Calculated properties

crystal & symmetry & functional & result & measured \\
\hline
Li2Si3C3 & #156 & r²SCAN & density 2.32 g/cm³; cohesive energy 5.17 eV/atom & - \\
Sc3Pd4Ge4 & #71 & r²SCAN & density 7.51 g/cm³; cohesive energy 4.86 eV/atom; states at Fermi level 0.551 per eV per atom & - \\
GdNi & #221 & GGA-PBE & density 9.03 g/cm³; cohesive energy 4.56 eV/atom; states at Fermi level 0.782 per eV per atom & GdNi (CrB type, Cmcm): density = 8705 kg/m³ (polycrystal) \\
Li2YScO4 & P2/c & r²SCAN & density 3.87 g/cm³; energy above competing phases 33 meV/atom; cohesive energy 6.01 eV/atom & - \\